formula; case; method; remark; result
the aqueous cleavage of the Si-O bond of Si(OSiH3)2F-OSiH3 (a cluster model of SiO2) by water (helped by F⁻); 3 further explicit waters, etchant at 1 mol/L, associative path; LC-ωPBE-D3(BJ)/SMD//B3LYP-D4; this method missed its lab check; Gibbs energy of the third intermediate relative to the separated reactants (adduct, 25 °C) 54.4 kJ/mol
Si-B bond cleavage of the [SiF3-BH3]⁻ cluster (model of Si:B) by OH⁻ (aq); 3 further explicit waters, etchant at 1 mol/L, associative path; ωB97M-V/C-PCM//B3LYP-D4; "this method missed its lab check; continuum solvation is poor at so high a charge"; "Gibbs energy of the third intermediate relative to the separated reactants (adduct, 25 °C) 5.8 kJ/mol; Gibbs energy of the product complex relative to the separated reactants (25 °C) -111.4 kJ/mol"
the aqueous cleavage of the Si-O bond of SiF3-OSi(OH)3 (a cluster model of SiO2) by HF2⁻; 1 further explicit water, etchant at 1 mol/L, associative path; ωB97M-V/C-PCM//B3LYP-D4; "this method missed its lab check; with so few waters the separated reactants lie too high, so the etchant seems too reactive"; "Gibbs energy of the third intermediate relative to the separated reactants (adduct, 25 °C) -41.5 kJ/mol; Gibbs energy of the fourth transition state relative to the separated reactants (Si-O breaks, 25 °C) -25.9 kJ/mol; Gibbs energy of the product complex relative to the separated reactants (25 °C) -45.2 kJ/mol"